Computed values

- thermal ALD MoSi2 (substrate: hexagonal MoSi2(10-11), termination: Si, pulse order: MoCl5, SiH3N(CH3)2), doses: 10 Pa for 2 s then 100 Pa for 10 s, with 5 s purges: a mean-field microkinetic model on rev-vdW-DF2 (worse than guessing on published processes) (remark: this model missed its lab check; some by-products' volatility is assumed; saturation is unsure, as dense layers rebuild the surface; no growth of MoSi2, with solid MoCl2 favoured; that may be false, as this functional puts deposition too far uphill) net areal density of Mo atoms added per cycle at 100 °C 0.00 atoms/nm², net areal density of Si atoms added per cycle at 100 °C -0.018 atoms/nm²
- thermal ALD of Mo on Mo(110) from MoCp2Cl2, then HI, then H2, doses: 10 Pa for 2 s then 100 Pa for 10 s then 100 Pa for 10 s, with 5 s purges: a mean-field microkinetic model on r2SCAN+rVV10//rev-vdW-DF2 (worse than guessing on published processes) (remark: this model missed its lab check; the precursor already loosens a ligand as it lands; the model has no sink for the precursor's carbon, so any that stays limits growth; no growth of Mo, with solid MoC favoured; that may be false, as this functional puts deposition too far uphill) net areal density of Mo atoms added per cycle at 200 °C 0.00 atoms/nm², net areal density of Mo atoms added per cycle at 300 °C 0.0066 atoms/nm², net areal density of Mo atoms added per cycle at 400 °C 0.020 atoms/nm²